First-principles data

(010)-oriented monoclinic PtNiGe₂ surface in P2₁/m, 7.2 Å slab by PET-MAD-S 1.6 (machine-learned potential) => surface energy 1.41 J/m2
(112̄0)-oriented trigonal MoSi₃C₄ surface in P3m1, 6.2 Å slab by rev-vdW-DF2 (remark: doubtful: it includes the strain energy of another functional's geometry) => surface energy 2.60 J/m2
Ce2ZrO6 in P-3m1, (10-10) surface, 6.6 Å film by PBEsol (remark: doubtful: it includes the strain energy of another functional's geometry) => surface energy 1.34 J/m2
AlSb in F-43m, (110) surface, 10.9 Å film by PBEsol => surface energy 0.64 J/m2
TaNbRu2 in P4/mmm, (110) surface, 4.3 Å film by PBE => surface energy 2.29 J/m2
(112̄0)-oriented rhombohedral ordered In₀.₅Ga₀.₅N surface in R3m, 8.4 Å slab by PET-MAD-S 1.6 (machine-learned potential) => surface energy 1.47 J/m2
(112̄0)-oriented rhombohedral ZnInAlS₄ surface in R3m, 5.9 Å slab by PBE => surface energy 0.35 J/m2
(001)-oriented alpha-PbF₂ surface, 15.7 Å slab by r2SCAN (remark: doubtful: it includes the strain energy of another functional's geometry) => surface energy 0.24 J/m2
RuIr in P-6m2, (11-20) surface, 8.1 Å film by PBE (remark: doubtful: it includes the strain energy of another functional's geometry) => surface energy 3.39 J/m2
(110)-oriented orthorhombic MoB₄ surface in Immm, 10.2 Å slab by PW91 (remark: doubtful: it includes the strain energy of another functional's geometry) => surface energy 1.93 J/m2
hexagonal Na3Bi in P63/mmc, (10-10) surface, 14.0 Å film by PET-OMAD-S (machine-learned potential) => surface energy 0.60 J/m2
(010)-oriented monoclinic ZrO₂ surface, 5.2 Å slab by rigid-ion Morse (force field) => surface energy 3.77 J/m2; vs lab value: ZrO2 (monoclinic, P21/c): mean surface energy 3.4 J/m² (surface enthalpy, anhydrous surface, averaged over facets, calorimetry on nanoparticles)
HfZrSiGe in Pmn21, (100) surface, 5.7 Å film by PBE (remark: doubtful: it includes the strain energy of another functional's geometry) => surface energy 1.63 J/m2
(101̄0)-oriented wurtzite BP surface, 13.8 Å slab by PET-OMAD-S (machine-learned potential) => surface energy 1.74 J/m2
Ta2Mo in Fmmm, (001) surface, 6.8 Å film by PW91 (remark: doubtful: it includes the strain energy of another functional's geometry) => surface energy 2.55 J/m2
(0001)-oriented 4H-Ag surface in P6₃/mmc, 11.8 Å slab by LDA (VWN) (remark: doubtful: it includes the strain energy of another functional's geometry) => surface energy 1.14 J/m2; vs lab value: Ag (Fm-3m): mean surface energy 1.14 J/m² (crystal-vapor)